Relaxed structures from a DFT study of these cases:
- tetrakis(tert-butoxo)hafnium adsorbed on Ru(0001), with a quarter layer of O in hcp hollows (2×2)
- the reaction Hf(OtBu)4 → Hf(OtBu)3* + OtBu* (Hf(OtBu)4 = tetrakis(tert-butoxo)hafnium) on Ru(0001), with a quarter layer of O in hcp hollows (2×2)
- the reaction Hf(OtBu)4 → C16H35HfO4* + H* (by C-H scission, on the surface's metal atoms; Hf(OtBu)4 = tetrakis(tert-butoxo)hafnium) on Ru(0001), with a quarter layer of O in hcp hollows (2×2)

They can include metastable forms and reference structures, such as a clean host or a free molecule. Learned potentials proposed many of the starting structures, and made any amorphous part.

A slab (C16H36HfO11Ru112), relaxed in r2SCAN+rVV10 with the first 56 atoms held:
176
Lattice="14.2712 0 0 -7.1356 12.3592 0 0 0 30" pbc="T T F"
Ru 4.077 0.588 6
Ru 11.213 0.588 6
Ru -0.51 1.471 6
Ru 6.626 1.471 6
Ru 2.039 2.354 6
Ru 9.174 2.354 6
Ru 4.587 3.237 6
Ru 11.723 3.237 6
Ru 0 4.12 6
Ru 7.136 4.12 6
Ru 2.548 5.003 6
Ru 9.684 5.003 6
Ru -2.039 5.885 6
Ru 5.097 5.885 6
Ru 0.51 6.768 6
Ru 7.645 6.768 6
Ru -4.077 7.651 6
Ru 3.058 7.651 6
Ru -1.529 8.534 6
Ru 5.607 8.534 6
Ru 1.019 9.416 6
Ru 8.155 9.416 6
Ru -3.568 10.299 6
Ru 3.568 10.299 6
Ru -1.019 11.182 6
Ru 6.116 11.182 6
Ru -5.606 12.065 6
Ru 1.529 12.065 6
Ru 5.606 0.294 8.126
Ru 12.742 0.294 8.126
Ru 1.019 1.177 8.126
Ru 8.155 1.177 8.126
Ru 3.568 2.06 8.126
Ru 10.703 2.06 8.126
Ru -1.019 2.943 8.126
Ru 6.116 2.943 8.126
Ru 1.529 3.826 8.126
Ru 8.665 3.826 8.126
Ru 4.077 4.708 8.126
Ru 11.213 4.708 8.126
Ru -0.51 5.591 8.126
Ru 6.626 5.591 8.126
Ru 2.039 6.474 8.126
Ru 9.174 6.474 8.126
Ru -2.548 7.357 8.126
Ru 4.587 7.357 8.126
Ru 0 8.24 8.126
Ru 7.136 8.24 8.126
Ru -4.587 9.122 8.126
Ru 2.548 9.122 8.126
Ru -2.039 10.005 8.126
Ru 5.097 10.005 8.126
Ru 0.51 10.888 8.126
Ru 7.645 10.888 8.126
Ru -4.077 11.771 8.126
Ru 3.058 11.771 8.126
Ru 4.077 0.589 10.215
Ru 9.174 2.352 10.216
Ru 0.004 4.121 10.222
Ru 5.094 5.884 10.224
Ru -4.079 7.65 10.213
Ru 1.02 9.416 10.227
Ru 6.115 11.185 10.212
Ru 11.23 0.61 10.269
Ru 6.635 1.442 10.279
Ru -0.537 1.477 10.269
Ru 2.057 2.376 10.265
Ru 4.562 3.242 10.266
Ru 11.731 3.211 10.27
Ru 7.156 4.14 10.27
Ru 2.549 5.001 10.293
Ru 9.656 5.007 10.27
Ru -2.02 5.905 10.274
Ru 7.655 6.739 10.27
Ru 0.497 6.769 10.296
Ru 3.067 7.661 10.296
Ru -1.521 8.507 10.273
Ru 5.578 8.538 10.275
Ru 8.172 9.438 10.27
Ru -3.595 10.306 10.27
Ru 3.578 10.275 10.278
Ru -0.995 11.201 10.281
Ru -5.596 12.039 10.271
Ru 1.501 12.063 10.285
Ru 12.732 0.385 12.349
Ru 1.02 1.178 12.266
Ru 3.54 2.145 12.349
Ru 6.116 2.942 12.269
Ru 11.208 4.705 12.269
Ru 7.139 8.237 12.268
Ru -4.636 9.204 12.349
Ru -2.046 10.005 12.295
Ru 3.062 11.778 12.304
Ru 5.699 0.282 12.369
Ru 8.083 1.108 12.369
Ru 10.792 2.058 12.353
Ru -1.092 2.865 12.364
Ru 1.603 3.796 12.354
Ru 8.634 3.91 12.366
Ru 4.037 4.639 12.355
Ru 6.729 5.573 12.362
Ru -0.562 5.676 12.371
Ru 9.114 6.401 12.366
Ru 2.031 6.503 12.4
Ru -2.471 7.327 12.356
Ru 4.573 7.457 12.37
Ru -0.076 8.158 12.355
Ru 2.652 9.11 12.361
Ru 5.05 9.932 12.359
Ru 7.743 10.87 12.363
Ru 0.48 10.956 12.382
Ru -4.147 11.713 12.358
O 4.079 0.591 13.498
O 9.17 2.349 13.498
O -0.038 4.119 13.491
O 5.127 5.91 13.488
O -4.089 7.653 13.495
O 6.132 11.179 13.493
O 1.03 9.33 13.576
H -2.415 9.416 14.174
H 2.637 12.214 14.257
H 3.682 4.491 14.636
H 1.964 3.945 14.654
O 1.965 6.773 14.749
H 4.372 11.723 14.651
H -1.905 11.016 14.909
C 3.456 12.176 15.022
C -2.469 10.095 15.062
C 2.761 4.43 15.223
H -3.521 10.331 15.226
H 10.786 0.854 15.3
H -2.595 7.358 15.516
O 2.595 10.066 15.629
Hf 1.342 8.591 15.733
C 2.335 5.779 15.767
H 4.379 6.415 15.813
O -0.542 8.95 15.794
H 0.9 12.087 15.91
H 0.343 5.009 15.969
H 2.984 3.768 16.065
C -1.851 9.271 16.19
C 2.903 11.333 16.163
C -2.616 7.972 16.418
C 3.55 6.332 16.518
C 1.081 5.504 16.603
H -3.659 8.168 16.674
C 1.636 11.979 16.714
H 4.869 10.712 16.782
H 0.633 6.406 17.019
H 3.371 7.306 16.97
H 8.979 0.612 17.121
H -2.152 7.412 17.232
C 3.983 11.166 17.229
H 3.847 5.654 17.322
H -1.225 11.017 17.301
H 1.316 4.848 17.446
C -1.835 10.125 17.454
H 1.207 11.359 17.501
O 1.508 8.41 17.666
H -2.848 10.437 17.716
H 4.261 12.128 17.665
H 3.622 10.509 18.021
H -1.425 9.556 18.287
H -0.632 7.779 19.097
C 1.466 8.333 19.082
H 0.473 6.401 19.192
H 2.918 6.729 19.245
H 3.628 8.351 19.237
H 0.347 10.179 19.296
H 2.099 10.382 19.417
C 0.311 7.428 19.518
C 2.785 7.754 19.592
C 1.265 9.728 19.671
H 0.221 7.427 20.606
H 2.799 7.75 20.683
H 1.199 9.67 20.759

A slab (C16H36HfO11Ru112), relaxed in r2SCAN+rVV10 with the first 56 atoms held:
176
Lattice="14.2712 0 0 -7.1356 12.3592 0 0 0 30" pbc="T T F"
Ru 4.077 0.588 6
Ru 11.213 0.588 6
Ru -0.51 1.471 6
Ru 6.626 1.471 6
Ru 2.039 2.354 6
Ru 9.174 2.354 6
Ru 4.587 3.237 6
Ru 11.723 3.237 6
Ru 0 4.12 6
Ru 7.136 4.12 6
Ru 2.548 5.003 6
Ru 9.684 5.003 6
Ru -2.039 5.885 6
Ru 5.097 5.885 6
Ru 0.51 6.768 6
Ru 7.645 6.768 6
Ru -4.077 7.651 6
Ru 3.058 7.651 6
Ru -1.529 8.534 6
Ru 5.607 8.534 6
Ru 1.019 9.416 6
Ru 8.155 9.416 6
Ru -3.568 10.299 6
Ru 3.568 10.299 6
Ru -1.019 11.182 6
Ru 6.116 11.182 6
Ru -5.606 12.065 6
Ru 1.529 12.065 6
Ru 5.606 0.294 8.126
Ru 12.742 0.294 8.126
Ru 1.019 1.177 8.126
Ru 8.155 1.177 8.126
Ru 3.568 2.06 8.126
Ru 10.703 2.06 8.126
Ru -1.019 2.943 8.126
Ru 6.116 2.943 8.126
Ru 1.529 3.826 8.126
Ru 8.665 3.826 8.126
Ru 4.077 4.708 8.126
Ru 11.213 4.708 8.126
Ru -0.51 5.591 8.126
Ru 6.626 5.591 8.126
Ru 2.039 6.474 8.126
Ru 9.174 6.474 8.126
Ru -2.548 7.357 8.126
Ru 4.587 7.357 8.126
Ru 0 8.24 8.126
Ru 7.136 8.24 8.126
Ru -4.587 9.122 8.126
Ru 2.548 9.122 8.126
Ru -2.039 10.005 8.126
Ru 5.097 10.005 8.126
Ru 0.51 10.888 8.126
Ru 7.645 10.888 8.126
Ru -4.077 11.771 8.126
Ru 3.058 11.771 8.126
Ru 4.084 0.587 10.221
Ru 9.165 2.352 10.221
Ru -0.003 4.12 10.215
Ru 5.094 5.902 10.242
Ru 0.483 6.758 10.243
Ru -4.073 7.648 10.216
Ru 3.092 7.644 10.221
Ru 1.007 9.438 10.235
Ru 3.583 10.296 10.239
Ru 6.11 11.172 10.23
Ru 11.222 0.604 10.278
Ru 6.637 1.444 10.275
Ru -0.537 1.476 10.272
Ru 2.048 2.374 10.27
Ru 4.556 3.239 10.266
Ru 11.729 3.211 10.273
Ru 7.159 4.143 10.265
Ru 2.549 4.978 10.265
Ru 9.656 5.01 10.272
Ru -2.027 5.908 10.277
Ru 7.653 6.751 10.28
Ru -1.535 8.515 10.262
Ru 5.572 8.531 10.302
Ru 8.177 9.439 10.284
Ru -3.584 10.301 10.286
Ru -0.994 11.199 10.282
Ru -5.593 12.04 10.275
Ru 1.505 12.07 10.274
Ru 1.014 1.183 12.273
Ru 6.112 2.954 12.263
Ru 3.999 4.619 12.34
Ru 11.21 4.709 12.272
Ru 6.727 5.56 12.346
Ru 2.017 6.542 12.267
Ru 0.023 8.173 12.312
Ru 7.138 8.253 12.304
Ru 2.55 9.1 12.264
Ru -2.002 9.997 12.303
Ru 3.041 11.742 12.28
Ru 5.679 0.303 12.353
Ru 12.71 0.394 12.362
Ru 8.104 1.121 12.356
Ru 10.786 2.047 12.365
Ru 3.526 2.151 12.364
Ru -1.086 2.869 12.371
Ru 1.6 3.813 12.367
Ru 8.633 3.92 12.366
Ru -0.557 5.64 12.365
Ru 9.129 6.409 12.368
Ru -2.442 7.329 12.363
Ru -4.606 9.208 12.371
Ru 5.027 9.972 12.355
Ru 0.527 10.928 12.442
Ru 7.746 10.88 12.363
Ru -4.142 11.706 12.366
Ru 4.567 7.466 12.513
O 5.099 5.769 13.443
O 4.061 0.596 13.499
O 9.159 2.366 13.493
O -0.013 4.106 13.516
O -4.055 7.658 13.505
O 6.127 11.205 13.489
O 1.586 7.964 13.733
H -2.072 10.71 14.165
H 7.044 8.047 14.348
H 6.62 0.416 14.542
O 0.704 10.438 14.599
H 10.992 0.758 14.78
O 4.326 8.097 14.766
H -1.507 9.099 14.856
H -0.015 6.792 15.124
H 6.49 9.625 15.059
C -1.662 10.161 15.052
H 6.454 5.985 15.231
Hf 2.513 9.227 15.164
C 6.66 8.571 15.262
H 2.357 5.773 15.39
C -0.361 10.827 15.503
H 9.432 0.824 15.602
C -0.496 12.342 15.551
C 5.405 7.853 15.735
H 5.745 11.758 15.691
C 10.508 0.817 15.763
H -2.461 10.268 15.79
H 4.848 5.749 15.92
C 5.739 6.369 15.956
H 7.476 8.459 15.98
O 3.312 10.803 15.971
H 5.717 0.277 16.054
H 7.487 0.427 16.075
H 10.804 1.763 16.224
C -0.128 6.687 16.206
H -0.546 5.697 16.404
C 2.144 5.699 16.46
O 1.832 8.082 16.548
H 1.676 4.73 16.649
H -0.846 7.43 16.558
C 3.797 11.983 16.601
C 5.324 11.945 16.679
H 6.192 6.27 16.945
C 1.226 6.833 16.9
C -0.075 10.357 16.93
H 12.831 0.55 17.034
H 3.085 5.739 17.009
H -0.147 9.28 17.028
H 4.648 9.432 17.037
C 4.98 8.402 17.099
H 0.923 10.663 17.242
H 5.677 11.178 17.369
H 4.169 7.798 17.508
H -0.797 10.822 17.605
H 5.826 8.351 17.787
C 3.203 12.07 18.005
H 2.125 12.232 17.964
C 1.054 6.826 18.415
H 10.784 0.543 18.554
H 3.397 11.147 18.556
H 0.607 5.887 18.747
H 0.408 7.648 18.73
H 2.023 6.943 18.905

A slab (O7Ru112), relaxed in r2SCAN+rVV10 with the first 56 atoms held:
119
Lattice="14.2712 0 0 -7.1356 12.3592 0 0 0 30" pbc="T T F"
Ru 4.077 0.588 6
Ru 11.213 0.588 6
Ru -0.51 1.471 6
Ru 6.626 1.471 6
Ru 2.039 2.354 6
Ru 9.174 2.354 6
Ru 4.587 3.237 6
Ru 11.723 3.237 6
Ru 0 4.12 6
Ru 7.136 4.12 6
Ru 2.548 5.003 6
Ru 9.684 5.003 6
Ru -2.039 5.885 6
Ru 5.097 5.885 6
Ru 0.51 6.768 6
Ru 7.645 6.768 6
Ru -4.077 7.651 6
Ru 3.058 7.651 6
Ru -1.529 8.534 6
Ru 5.607 8.534 6
Ru 1.019 9.416 6
Ru 8.155 9.416 6
Ru -3.568 10.299 6
Ru 3.568 10.299 6
Ru -1.019 11.182 6
Ru 6.116 11.182 6
Ru -5.606 12.065 6
Ru 1.529 12.065 6
Ru 5.606 0.294 8.126
Ru 12.742 0.294 8.126
Ru 1.019 1.177 8.126
Ru 8.155 1.177 8.126
Ru 3.568 2.06 8.126
Ru 10.703 2.06 8.126
Ru -1.019 2.943 8.126
Ru 6.116 2.943 8.126
Ru 1.529 3.826 8.126
Ru 8.665 3.826 8.126
Ru 4.077 4.708 8.126
Ru 11.213 4.708 8.126
Ru -0.51 5.591 8.126
Ru 6.626 5.591 8.126
Ru 2.039 6.474 8.126
Ru 9.174 6.474 8.126
Ru -2.548 7.357 8.126
Ru 4.587 7.357 8.126
Ru 0 8.24 8.126
Ru 7.136 8.24 8.126
Ru -4.587 9.122 8.126
Ru 2.548 9.122 8.126
Ru -2.039 10.005 8.126
Ru 5.097 10.005 8.126
Ru 0.51 10.888 8.126
Ru 7.645 10.888 8.126
Ru -4.077 11.771 8.126
Ru 3.058 11.771 8.126
Ru 4.076 0.589 10.216
Ru 9.172 2.354 10.215
Ru -0.001 4.12 10.219
Ru 5.096 5.886 10.221
Ru -4.074 7.646 10.218
Ru -1.535 8.516 10.242
Ru 3.583 10.288 10.241
Ru 6.117 11.178 10.217
Ru 11.222 0.6 10.276
Ru 6.633 1.448 10.28
Ru -0.54 1.472 10.279
Ru 2.053 2.378 10.278
Ru 4.559 3.245 10.279
Ru 11.728 3.206 10.278
Ru 7.157 4.139 10.275
Ru 2.553 4.983 10.263
Ru 9.655 5.007 10.275
Ru -2.023 5.914 10.28
Ru 7.657 6.743 10.275
Ru 0.488 6.767 10.253
Ru 3.076 7.663 10.252
Ru 5.578 8.547 10.281
Ru 1.021 9.416 10.253
Ru 8.176 9.441 10.279
Ru -3.584 10.305 10.278
Ru -1.015 11.196 10.263
Ru -5.595 12.039 10.281
Ru 1.515 12.073 10.263
Ru 1.017 1.179 12.278
Ru 6.112 2.951 12.276
Ru 11.213 4.708 12.275
Ru 2.01 6.557 12.316
Ru 7.138 8.243 12.275
Ru -1.974 9.987 12.275
Ru 0.487 10.954 12.31
Ru 3.015 11.713 12.274
Ru 5.693 0.276 12.367
Ru 12.703 0.365 12.369
Ru 8.095 1.103 12.369
Ru 10.785 2.031 12.372
Ru 3.535 2.152 12.369
Ru -1.09 2.858 12.37
Ru 1.614 3.82 12.37
Ru 8.635 3.906 12.37
Ru 4.009 4.649 12.368
Ru -0.557 5.635 12.365
Ru 6.726 5.572 12.368
Ru 9.124 6.404 12.369
Ru -2.424 7.339 12.37
Ru 4.598 7.423 12.366
Ru 0.003 8.208 12.395
Ru 2.561 9.099 12.394
Ru -4.603 9.208 12.37
Ru 5.012 9.912 12.371
Ru 7.738 10.865 12.371
Ru -4.128 11.7 12.375
O 4.08 0.595 13.494
O 9.168 2.345 13.496
O -0.009 4.096 13.498
O 5.111 5.87 13.499
O -4.053 7.649 13.483
O 6.104 11.163 13.482
O 1.527 7.955 13.701

A slab (C16H36HfO11Ru112), relaxed in r2SCAN+rVV10 with the first 56 atoms held:
176
Lattice="14.2712 0 0 -7.1356 12.3592 0 0 0 30" pbc="T T F"
Ru 4.077 0.588 6
Ru 11.213 0.588 6
Ru -0.51 1.471 6
Ru 6.626 1.471 6
Ru 2.039 2.354 6
Ru 9.174 2.354 6
Ru 4.587 3.237 6
Ru 11.723 3.237 6
Ru 0 4.12 6
Ru 7.136 4.12 6
Ru 2.548 5.003 6
Ru 9.684 5.003 6
Ru -2.039 5.885 6
Ru 5.097 5.885 6
Ru 0.51 6.768 6
Ru 7.645 6.768 6
Ru -4.077 7.651 6
Ru 3.058 7.651 6
Ru -1.529 8.534 6
Ru 5.607 8.534 6
Ru 1.019 9.416 6
Ru 8.155 9.416 6
Ru -3.568 10.299 6
Ru 3.568 10.299 6
Ru -1.019 11.182 6
Ru 6.116 11.182 6
Ru -5.606 12.065 6
Ru 1.529 12.065 6
Ru 5.606 0.294 8.126
Ru 12.742 0.294 8.126
Ru 1.019 1.177 8.126
Ru 8.155 1.177 8.126
Ru 3.568 2.06 8.126
Ru 10.703 2.06 8.126
Ru -1.019 2.943 8.126
Ru 6.116 2.943 8.126
Ru 1.529 3.826 8.126
Ru 8.665 3.826 8.126
Ru 4.077 4.708 8.126
Ru 11.213 4.708 8.126
Ru -0.51 5.591 8.126
Ru 6.626 5.591 8.126
Ru 2.039 6.474 8.126
Ru 9.174 6.474 8.126
Ru -2.548 7.357 8.126
Ru 4.587 7.357 8.126
Ru 0 8.24 8.126
Ru 7.136 8.24 8.126
Ru -4.587 9.122 8.126
Ru 2.548 9.122 8.126
Ru -2.039 10.005 8.126
Ru 5.097 10.005 8.126
Ru 0.51 10.888 8.126
Ru 7.645 10.888 8.126
Ru -4.077 11.771 8.126
Ru 3.058 11.771 8.126
Ru 4.085 0.595 10.23
Ru 9.171 2.351 10.222
Ru -0.002 4.115 10.213
Ru 5.111 5.877 10.214
Ru -4.08 7.643 10.216
Ru 3.049 7.672 10.196
Ru -1.542 8.511 10.246
Ru -1.011 11.204 10.224
Ru 6.118 11.177 10.218
Ru 11.224 0.601 10.28
Ru -0.536 1.477 10.276
Ru 6.625 1.455 10.289
Ru 2.057 2.378 10.279
Ru 4.558 3.241 10.271
Ru 11.734 3.208 10.279
Ru 7.154 4.14 10.278
Ru 2.544 4.991 10.285
Ru 9.657 5.008 10.277
Ru -2.02 5.899 10.277
Ru 0.497 6.749 10.251
Ru 7.651 6.753 10.293
Ru 5.611 8.539 10.282
Ru 1.03 9.436 10.258
Ru 8.16 9.42 10.303
Ru -3.582 10.296 10.28
Ru 3.574 10.287 10.256
Ru -5.601 12.037 10.271
Ru 1.516 12.075 10.264
Ru 8.125 1.147 12.35
Ru 1.02 1.179 12.273
Ru 6.105 2.94 12.283
Ru 11.216 4.706 12.275
Ru 2.041 6.521 12.301
Ru 4.545 7.406 12.29
Ru -0.038 8.188 12.277
Ru 2.578 9.124 12.32
Ru -1.988 10.007 12.277
Ru 5.069 9.984 12.34
Ru 0.497 10.912 12.317
Ru 3.029 11.727 12.299
Ru 5.687 0.275 12.417
Ru 12.718 0.385 12.364
Ru 10.796 2.041 12.373
Ru 3.529 2.164 12.376
Ru -1.078 2.873 12.376
Ru 1.616 3.819 12.377
Ru 8.63 3.908 12.377
Ru 4.027 4.638 12.374
Ru 6.718 5.561 12.372
Ru -0.529 5.67 12.362
Ru 9.129 6.393 12.368
Ru -2.436 7.332 12.351
Ru 7.121 8.211 12.406
Ru -4.596 9.205 12.36
Ru 7.747 10.874 12.368
Ru -4.15 11.71 12.356
O 4.011 0.621 13.508
O 9.191 2.365 13.522
O 0.001 4.116 13.508
O -4.028 7.647 13.475
O 6.139 11.201 13.506
O 5.11 5.902 13.577
O 3.041 7.682 13.769
O -0.998 11.001 13.85
H 3.87 11.895 14.496
O 6.731 7.954 14.701
H -5.164 9.192 14.855
H 9.075 6.548 14.972
Hf 4.692 7.791 15.041
H 2.336 11.097 14.973
H 2.202 5.211 15.099
H -0.608 8.707 15.114
H -2.851 9.671 15.211
H 0.844 9.711 15.256
C -1.028 10.813 15.303
C 3.209 11.638 15.342
H 4.42 4.067 15.375
H -3.103 11.417 15.425
H 0.509 12.316 15.512
C -0.182 9.588 15.608
H 5.992 0.567 15.686
O 4.31 9.548 15.713
C -2.473 10.57 15.703
H 10.018 0.22 15.789
H 7.732 5.789 15.842
C 8.425 6.635 15.84
C 7.644 7.941 15.841
C 8.52 9.178 15.773
H 7.899 10.077 15.792
H 5.916 11.622 15.866
C -0.48 12.09 15.914
C 2.103 5.282 16.186
C 3.989 10.776 16.336
H 1.523 6.179 16.419
O 4.142 6.52 16.357
C 4.321 4.138 16.461
H 1.549 4.406 16.53
H -5.06 9.205 16.618
H 9.053 6.571 16.732
H -0.166 9.399 16.684
C 5.273 11.497 16.738
H 3.855 3.219 16.823
C 3.479 5.354 16.837
H -2.535 10.423 16.784
H 5.32 4.219 16.896
H -0.401 11.989 16.998
H 12.173 0.124 17.144
C 6.834 7.993 17.141
H 6.178 8.864 17.169
H 6.244 7.086 17.288
H 2.22 9.949 17.264
H 5.812 10.937 17.503
C 3.13 10.472 17.561
H 7.522 8.075 17.985
H 2.854 11.391 18.082
H 3.684 9.832 18.251
C 3.36 5.487 18.351
H 2.789 6.382 18.605
H 2.856 4.618 18.778
H 4.351 5.569 18.802

A slab (O7Ru112), relaxed in r2SCAN+rVV10 with the first 56 atoms held:
119
Lattice="14.2712 0 0 -7.1356 12.3592 0 0 0 30" pbc="T T F"
Ru 4.077 0.588 6
Ru 11.213 0.588 6
Ru -0.51 1.471 6
Ru 6.626 1.471 6
Ru 2.039 2.354 6
Ru 9.174 2.354 6
Ru 4.587 3.237 6
Ru 11.723 3.237 6
Ru 0 4.12 6
Ru 7.136 4.12 6
Ru 2.548 5.003 6
Ru 9.684 5.003 6
Ru -2.039 5.885 6
Ru 5.097 5.885 6
Ru 0.51 6.768 6
Ru 7.645 6.768 6
Ru -4.077 7.651 6
Ru 3.058 7.651 6
Ru -1.529 8.534 6
Ru 5.607 8.534 6
Ru 1.019 9.416 6
Ru 8.155 9.416 6
Ru -3.568 10.299 6
Ru 3.568 10.299 6
Ru -1.019 11.182 6
Ru 6.116 11.182 6
Ru -5.606 12.065 6
Ru 1.529 12.065 6
Ru 5.606 0.294 8.126
Ru 12.742 0.294 8.126
Ru 1.019 1.177 8.126
Ru 8.155 1.177 8.126
Ru 3.568 2.06 8.126
Ru 10.703 2.06 8.126
Ru -1.019 2.943 8.126
Ru 6.116 2.943 8.126
Ru 1.529 3.826 8.126
Ru 8.665 3.826 8.126
Ru 4.077 4.708 8.126
Ru 11.213 4.708 8.126
Ru -0.51 5.591 8.126
Ru 6.626 5.591 8.126
Ru 2.039 6.474 8.126
Ru 9.174 6.474 8.126
Ru -2.548 7.357 8.126
Ru 4.587 7.357 8.126
Ru 0 8.24 8.126
Ru 7.136 8.24 8.126
Ru -4.587 9.122 8.126
Ru 2.548 9.122 8.126
Ru -2.039 10.005 8.126
Ru 5.097 10.005 8.126
Ru 0.51 10.888 8.126
Ru 7.645 10.888 8.126
Ru -4.077 11.771 8.126
Ru 3.058 11.771 8.126
Ru 4.081 0.592 10.217
Ru 9.173 2.353 10.221
Ru -0.001 4.117 10.216
Ru 5.098 5.89 10.217
Ru -4.078 7.648 10.216
Ru 3.076 7.654 10.241
Ru -1.019 11.201 10.242
Ru 6.116 11.181 10.22
Ru 11.226 0.602 10.261
Ru 6.629 1.439 10.281
Ru -0.538 1.472 10.279
Ru 2.054 2.377 10.281
Ru 4.556 3.243 10.279
Ru 11.73 3.208 10.279
Ru 7.151 4.143 10.274
Ru 2.551 4.986 10.278
Ru 9.657 5.011 10.276
Ru -2.023 5.902 10.279
Ru 7.655 6.741 10.275
Ru 0.495 6.766 10.262
Ru -1.529 8.517 10.263
Ru 5.573 8.533 10.281
Ru 1.019 9.416 10.253
Ru 8.179 9.436 10.278
Ru -3.583 10.301 10.277
Ru 3.578 10.281 10.253
Ru -5.593 12.038 10.279
Ru 1.509 12.074 10.253
Ru 1.018 1.174 12.278
Ru 6.111 2.944 12.275
Ru 11.209 4.701 12.277
Ru 2.021 6.54 12.275
Ru -0.044 8.185 12.31
Ru 7.135 8.239 12.275
Ru -1.97 9.997 12.274
Ru 3 11.704 12.316
Ru 5.728 0.266 12.372
Ru 12.704 0.37 12.369
Ru 8.092 1.153 12.366
Ru 10.786 2.03 12.369
Ru 3.541 2.153 12.372
Ru -1.084 2.867 12.37
Ru 1.614 3.817 12.374
Ru 8.631 3.921 12.368
Ru 4.011 4.652 12.37
Ru 6.71 5.582 12.368
Ru -0.536 5.675 12.367
Ru 9.118 6.408 12.371
Ru -2.456 7.341 12.367
Ru 4.54 7.474 12.37
Ru 2.571 9.14 12.394
Ru -4.602 9.207 12.372
Ru 5.083 9.941 12.366
Ru 0.525 10.915 12.394
Ru 7.753 10.869 12.369
Ru -4.12 11.701 12.371
O 4.098 0.588 13.482
O 9.176 2.373 13.499
O -0.008 4.117 13.494
O 5.085 5.906 13.482
O -4.068 7.65 13.497
O 6.141 11.187 13.498
O 2.033 10.587 13.702
